Ta2O5 in Pbam, #55 by BEEF-vdW -> relative energy E_rel (reference: Cmmm structure) 56.87 meV per atom
TiIr in Cmcm, #63 by LDA (remark: doubtful: it includes the strain energy of another functional's geometry) -> relative energy E_rel (reference: Cmmm structure) 5.06 meV per atom
WMo in P21/m, #11 by HSE06 (remark: doubtful: it includes the strain energy of another functional's geometry) -> relative energy E_rel (reference: Cmmm structure) 9.70 meV per atom